cubic Hf₄GaO₈ (hafnium gallium oxide) (F-43m, No. 216) (-1.5% biaxial strain in the (001) plane) was studied in r2SCAN, where its atomic volume equals 14.8 Å³ per atom.